Formula, Symmetry, System, Functional, Computed largest energy gap near the Fermi level [eV], Computed E_gap (HOMO-LUMO) [eV]
SrLuCuSe3, "Cmcm, No. 63", "S_Se (5-fold site), substitution level 1/18", DSH, 2.357, 2.357
InGaSe3, "C2/m, No. 12", "V_Se (q = 0) (2-fold site), 30-atom supercell", HSE06+D3(BJ), 1.167, 1.167